## SnS monolayer (SnS structure type), at -2% biaxial strain, in a form with no polar shift, on the polar form's lattice
HSE06 on r2SCAN+rVV10 geometries results
remark: not checked against measurements
energy relative to the polar form: 74.93 meV per 4-atom cell

## N on O's site in amorphous In-Ga-Zn oxide (In:Ga:Zn = 2:3:1), charge 0, with N bonded to Ga at 1.91 Å, In at 2.19 Å, In at 2.19 Å
r2SCAN results
remark: a learned potential made the glass
Bader charge of that N: -1.18 e

## methylated amorphous SiO2 (a model of SiOCH), with 2.8 Si-CH3 and 1.4 OH per nm², reaction O-H* + Ru(EtCp)2 → O-Ru(EtCp)* + EtCpH (Ru(EtCp)2 = bis(ethylcyclopentadienyl)ruthenium), 1.45 nm² cell, gas at 10 Pa
transition-state theory on ωB97M-V//r2SCAN+rVV10 results
remark: not checked against measurements; one patch of a glass that a learned potential made; the slab may have a lower form
Arrhenius activation energy of desorption of the gaseous product (250 °C): 1.46 eV
log10 of the rate constant of desorption of the gaseous product in s⁻¹ (250 °C): 5.2

## gaseous SO2Cl, name: chlorodioxosulfur
ωB97M-V//ωB97X-D3(BJ) results
adiabatic electron affinity: 4.18 eV

## a-InGaZnO<sub>4</sub> (cooling rate 3 K/ps), Zn atom (bonded to 5 O; 2.39 Å from the defect) at interstitial H (charge +1; as a hydroxyl; nearest metals Zn at 2.4 Å, Zn at 2.5 Å, In at 2.7 Å, Ga at 2.7 Å and Zn at 2.8 Å)
r2SCAN results
remark: such values missed their lab check; a learned potential made the glass; includes a lasting rearrangement of the glass
quadrupole coupling C_Q of ⁶⁷Zn: -25.2 MHz
field-gradient asymmetry η: 0.28

## Mo cluster of 4 atoms on the Si(111) surface, each top Si site bearing a single CH<sub>3</sub>, lowest form found, unreacted with the surface
HSE06+D3(BJ)//r2SCAN+rVV10 results
remark: the same calculation in r2SCAN+rVV10 missed its lab check; rests on an intact structure that is metastable against reacting with the surface
binding energy per atom against free atoms (positive if bound): 1.99 eV
energy to split into adsorbed clusters of 2 and 2 atoms: 2.08 eV

## Te-site vacancy in a freestanding trigonal-prismatic (2H) MoTe<sub>2</sub> monolayer
r2SCAN+rVV10 + spin-orbit coupling results
remark: such values missed their lab check
transition level above valence band (+1/0): -0.65 eV
transition level below conduction band (+1/0): 1.68 eV
transition level relative to the vacuum level (+1/0): -5.59 eV
transition level above valence band (0/-1): 0.86 eV
transition level below conduction band (0/-1): 0.18 eV
transition level relative to the vacuum level (0/-1): -4.09 eV

## wurtzite GaN with Sc on 16.7% of the cation sites, (0001) film at +3% biaxial strain, one quasi-random Ga40Sc8N48 cell, uniform polarization reversal through the layered hexagonal structure
r2SCAN results
remark: not checked against measurements
switching barrier: 306.4 meV per formula unit
energy of the reversed state relative to the start, with the dopants left in place: 0.0 meV per formula unit

## gas-phase reaction Li(guan) → Li + guan, guan: N,N'-diisopropyl-2-dimethylamidoguanidinato
ωB97M(2)//PBE0-D3(BJ) results
remark: not checked against measurements
bond dissociation enthalpy at 298 K: 360.5 kJ/mol

## amorphous In-Ga-Zn oxide (In:Ga:Zn = 5:1:6), O atom (neighbours Zn at 1.99 Å (which has 4 O), In at 2.09 Å (4 O), In at 2.19 Å (5 O), Zn at 2.24 Å (5 O); 2.83 Å from the defect) at an O vacancy (charge +1; the missing O was bonded to 2 In, 1 Ga and 1 Zn; nearest metals Ga at 1.8 Å, In at 2.0 Å, Zn at 2.4 Å, In at 2.7 Å and In at 3.6 Å)
HSE06 on r2SCAN geometries results
remark: not checked against measurements; a learned potential made the glass; this form is never the stable one in HSE06
isotropic ¹⁷O hyperfine coupling: -27.3 MHz
principal ¹⁷O hyperfine value (smallest in size): -17.2 MHz
principal ¹⁷O hyperfine value (middle in size): -17.3 MHz
principal ¹⁷O hyperfine value (largest in size): -47.3 MHz

## C2 on O-precovered Rh(111) (7.9 O/nm²), 1.01 nm² cell
r2SCAN+rVV10//rev-vdW-DF2 results
remark: the same calculation in rev-vdW-DF2 missed its lab check on clean surfaces; the layer rearranges into a higher form than its reference, and a lower one may exist; the search may have missed a lower arrangement of the layer; the slab's lower magnetic state isn't used
formation energy (against CH4(g) and H2(g)): 5.53 eV
change in adsorption energy from the clean surface (positive if weaker): 1.83 eV

## SiH<sub>2</sub>Cl on Si-terminated C54-TiSi<sub>2</sub>(111)
rev-vdW-DF2 results
shortest bond from adsorbate Si to surface Ti: 2.67 Å
shortest bond from adsorbate Si to surface Si: 2.83 Å
Si-H bond length within the adsorbate: 1.50 Å
Si-Cl bond length within the adsorbate: 2.15 Å

## gaseous (2,4-dimethylpentadienyl)(ethylcyclopentadienyl)ruthenium (Ru(EtCp)(dmpd)), C atom (bonded to H, 2 C and Ru; C-C 1.43 Å, C-Ru 2.18 Å), isolated molecule
r2SCAN+rVV10 results
bond length C-H: 1.09 Å

## the gas-phase ligand exchange ScCp3 + AlH3 → ScHCp2 + AlH2Cp
ωB97M-V//ωB97X-D3(BJ) results
remark: not checked against measurements
reaction enthalpy at 298 K: 26.5 kJ/mol
Gibbs energy of reaction at 100 °C and 1 bar: 4.3 kJ/mol
Gibbs energy of reaction at 200 °C and 1 bar: -1.2 kJ/mol
Gibbs energy of reaction at 300 °C and 1 bar: -6.7 kJ/mol
Gibbs energy of reaction at 400 °C and 1 bar: -12.2 kJ/mol

## intermetallic NiAl (Pm-3m, No. 221), in biaxial tension in (100), equal strains in the plane, free along its normal
r2SCAN results
mean in-plane true stress (at 0.8% biaxial strain): 1.56 GPa
mean in-plane true stress (at 2% biaxial strain): 4.02 GPa
mean in-plane true stress (at 4% biaxial strain): 7.99 GPa
mean in-plane true stress (at 6% biaxial strain): 11.9 GPa

## gas-phase dissociative ionization e⁻ + ZnMe(SH) → ZnMe⁺ + SH + 2 e⁻
PBE0-D3(BJ)//ωB97X-D3(BJ) results
remark: not checked against measurements
thermochemical threshold energy at 0 K: 10.95 eV

## SiO<sub>2</sub> on strain-relaxed Si<sub>0.5</sub>Ge<sub>0.5</sub>(001), model's only Si atom bonded to three Si and one O in the Si0.5Ge0.5 in a stack
PBEsol on HSE06 geometries results
remark: atoms' shifts narrowly missed their lab check; one small model of the interface; the alloy is an ordered stand-in; the frozen core made Si's shifts 12% too large in test molecules
initial-state Si 2p binding-energy shift (relative to the mean line inside the Si0.5Ge0.5): 0.29 eV

## third transition state in the aqueous cleavage of the Si-Si bond of Si(OH)3-SiH2OH (a cluster model of silicon) by F⁻, 3 further explicit waters, etchant at 1 mol/L, associative path; at this point: H transfer
ωB97M-V/SMD//B3LYP-D4 results
intrinsic atomic orbital charge on the central Si: 1.96 e
intrinsic atomic orbital charge on the leaving Si: 0.39 e

## SiO2 on Si(001) (model 2), O atom (bonded to 2 Si at 1.64 to 1.71 Å with an angle of 134°; 2.8 Å from the defect's centre; 2.1 Å into the Si from the interface) at a regular Si-Si bond with added H (charge +1; 1.9 Å into the Si from the interface) in a stack
HSE06 ΔSCF results
remark: atoms' shifts narrowly missed their lab check; one small model of the interface; includes this model's interface dipole
core-level O 1s binding-energy shift (relative to the mean line inside the amorphous SiO2 without the defect): -0.71 eV

## W(110) (clean surface), reaction C2H5S* → C2H4 + SH* at a full inhibitor layer of diethyl sulfide (bound by Et2S → C2H5S* + C2H5*; 2.7 per nm²), 1.48 nm² cell
optB88-vdW//r2SCAN+rVV10 results
remark: r2SCAN+rVV10 missed its lab check on layers' densities and losses; a higher saddle may lie on the way
activation barrier: 1.41 eV

## Ce:Hf<sub>0.5</sub>Zr<sub>0.5</sub>O<sub>2</sub> in the antipolar Pbca phase, 37.5 cation% Ce, stress-free, one quasi-random Ce12Hf10Zr10O64 cell
r2SCAN results
shortest edge of the pseudocubic cell: 5.225 Å
middle edge of the pseudocubic cell: 5.237 Å
longest edge of the pseudocubic cell: 5.346 Å

## the gas-phase dissociative electron attachment e⁻ + HfFCl3 → HfCl3 + F⁻
CCSD(T)//ωB97X-D3(BJ) results
remark: not checked against measurements
thermochemical threshold energy at 0 K: 3.52 eV

## ZnEt2 adsorbed on bare TiN(111), ending in Ti, coverage 0.68 per nm², reacted: split into ZnC2H5 (on Ti), C2H2 (on Ti) and 3 × H (on Ti), 1 Zn-C and 3 C-H bonds opened
r2SCAN+rVV10 results
remark: this method missed its lab check; the slab's magnetism is unchecked; the slab's magnetism is probably much exaggerated; other products may be lower
reactive adsorption energy from the gas (negative if exothermic): -6.47 eV

## calcium-doped HfO<sub>2</sub> in the polar Pca2_1 phase, Ca on 9.38% of cation sites with compensating V_O on 4.69% of O sites, stress-free, one quasi-random Hf29Ca3O61 cell, single domain, axis 1 the long one and 3 along the polarization as counted from fluorite
r2SCAN results
remark: not checked against measurements; the polar phase is strongly distorted; a more distorted form of the stress-free polar phase is lower
piezoelectric constant d33: 0.0 pm/V
piezoelectric constant d31: 2.3 pm/V
piezoelectric constant d32: -3.8 pm/V
piezoelectric constant d15: 4.4 pm/V
piezoelectric constant d24: 8.1 pm/V
piezoelectric constant d33,f of a clamped film (along c): -0.72 pm/V

## gaseous Al(N(CH3)2)2(CH3), 10 Pa in 100 Pa of N2
unimolecular rate theory on CCSD(T)//PBE0-D3(BJ) results
remark: the same calculation in ωB97M-V missed its lab check on main-group rates
log10 of the total one-step unimolecular decomposition rate in s⁻¹ (100 °C): -12.3
log10 of the total one-step unimolecular decomposition rate in s⁻¹ (200 °C): -7.0
log10 of the total one-step unimolecular decomposition rate in s⁻¹ (300 °C): -3.5
log10 of the total one-step unimolecular decomposition rate in s⁻¹ (400 °C): -1.0
temperature at which the total one-step unimolecular decomposition rate reaches 0.01 s⁻¹: 355 °C

## Mo(110) (clean surface), inhibitor layer of tris(dimethylamino)(methyl)silane (bound by SiMe(NMe2)3 → SiC5H15N2* + C2H6N*), 1.54 nm² cell
optB88-vdW//r2SCAN+rVV10 results
remark: r2SCAN+rVV10 missed its lab check on layers' densities and losses
saturation coverage (until sites run out or further molecules gain over 1.7 eV less than the first): 1.3 molecules per nm²

## beta-CSi, C-site Ge, neutral, 1e20 defects/cm³
PBEsol (partly with r2SCAN force constants) + T-matrix and Boltzmann transport results
remark: the same calculation in r2SCAN missed its lab check
mean phonon-defect scattering rate (2 THz): 0.59 ns⁻¹
mean phonon-defect scattering rate (3 THz): 5.4 ns⁻¹
mean phonon-defect scattering rate (4 THz): 62 ns⁻¹
mean phonon-defect scattering rate (6 THz): 140 ns⁻¹
mean phonon-defect scattering rate (8 THz): 120 ns⁻¹
mean phonon-defect scattering rate (12 THz): 95 ns⁻¹

## interstitial Cl in a non-crystalline In-Ga-Zn mixed oxide (In:Ga:Zn = 1:1:2 by moles of metal), charge -1, as a chloride ion, with Cl bonded to Ga at 2.61 Å, In at 2.62 Å, In at 2.70 Å
r2SCAN results
remark: a learned potential made the glass
highest harmonic wavenumber of the defect's atoms, with the host held: 220 cm-1
Bader charge of that Cl: -0.67 e

## reaction SiHBr(g) + e⁻ → SiBr⁺(g) + H(g) + 2e⁻
ωB97M-V//ωB97X-D3(BJ) results
remark: not checked against measurements
thermochemical threshold energy at 0 K: 10.22 eV

## a bilayer of MoSSe (S-Mo-Se from the bottom) on MoSSe (Se-Mo-S from the bottom) in AbA BcB stacking, sites lettered from the bottom, anions in capitals, in an applied vertical field D/ε0, positive upward, atoms held fixed
rev-vdW-DF2 results
remark: not checked against measurements
theoretical band gap at -2 V/nm: 0.907 eV
theoretical band gap at -1 V/nm: 0.919 eV
theoretical band gap at -0.4 V/nm: 0.916 eV
theoretical band gap at 0 V/nm: 0.911 eV
theoretical band gap at 0.4 V/nm: 0.903 eV
theoretical band gap at 1 V/nm: 0.886 eV

## beta-Si3N4 (P63/m), Os on Si's site, net spin 1 μB at charge +1 and 0 μB at charge 0
r2SCAN results
remark: this method missed its lab check
transition level above valence band (+1/0): 1.08 eV
transition level below conduction band (+1/0): 3.90 eV

## wurtzite AlN (P63mc), W on Al's site, charge +3, no free-carrier scattering, averaged over directions
r2SCAN + T-matrix and Boltzmann transport results
remark: this method missed its lab check on dopants that give free carriers; the defect's scattering is probably a little low
lattice thermal conductivity at 300 K (1e17 defects/cm³): 341 W/(m K)
lattice thermal conductivity at 300 K (1e18 defects/cm³): 318 W/(m K)
lattice thermal conductivity at 300 K (1e19 defects/cm³): 227 W/(m K)
lattice thermal conductivity at 300 K (1e20 defects/cm³): 88.0 W/(m K)